Computed values

With PBEsol+DMFT at 600 K with U = 6.2 eV, paramagnetic, we obtain for Fe3O4 (space group Cmcm) (u: 6.2, double counting: following, bands: pbesol, kelvin: 600) a largest screened local moment along one axis from paramagnetic DMFT of 4.70 μ_B and a largest DMFT instantaneous on-site magnetic moment (z component) of 4.73 μ_B.
Calculations on rhombohedral titanium vanadium oxide TiVO3 (space group R3c) (double counting: fixed, kelvin: 600) with r2SCAN+DMFT at 600 K with a fixed double counting, paramagnetic yield a largest screened local moment along one axis from paramagnetic DMFT of 2.47 μ_B.
Calculations on orthorhombic samarium vanadium oxide SmVO3 (space group Pnma) (double counting: following, kelvin: 600) with r2SCAN+DMFT at 600 K, paramagnetic (remark: 4f moments left out) yield a largest screened local moment along one axis from paramagnetic DMFT of 1.91 μ_B and a largest DMFT instantaneous on-site magnetic moment (z component) of 2.12 μ_B.
With r2SCAN+DMFT at 600 K, paramagnetic, we obtain for triclinic gadolinium copper oxide Gd3CuO6 (space group P-1) a largest screened local moment along one axis from paramagnetic DMFT of 0.00 μ_B.
Calculations on Sc2IrO6 (space group P321) (u: 8.0, double counting: following, bands: r2scan, kelvin: 600) with r2SCAN+DMFT at 600 K with U = 8 eV, paramagnetic yield a largest screened local moment along one axis from paramagnetic DMFT of 1.99 μ_B and a largest DMFT instantaneous on-site magnetic moment (z component) of 2.376 μ_B.
With r2SCAN+DMFT at 600 K with a fixed double counting, paramagnetic, we obtain for monoclinic magnesium manganese telluride MgMnTe4 (space group P2_1/c) a largest screened local moment along one axis from paramagnetic DMFT of 4.48 μ_B.
Calculations on monoclinic strontium ruthenium oxide Sr2Ru3O8 (space group C2/m) (double counting: fixed, bands: pbesol, kelvin: 600) with PBEsol+DMFT at 600 K with a fixed double counting, paramagnetic yield a largest screened local moment along one axis from paramagnetic DMFT of 1.27 μ_B and a largest DMFT instantaneous on-site magnetic moment (z component) of 1.85 μ_B.
With PBEsol+DMFT at 1200 K, paramagnetic, we obtain for hexagonal rubidium hexafluoromanganate(IV) (space group P6_3mc) (double counting: following, bands: pbesol, kelvin: 1200) a largest screened local moment along one axis from paramagnetic DMFT of 2.96 μ_B and a largest DMFT instantaneous on-site magnetic moment (z component) of 3.11 μ_B.
With r2SCAN+DMFT at 600 K, paramagnetic, we obtain for rhombohedral BCAO (space group R-3) (double counting: following, kelvin: 600) a largest screened local moment along one axis from paramagnetic DMFT of 2.86 μ_B and a largest DMFT instantaneous on-site magnetic moment (z component) of 2.89 μ_B.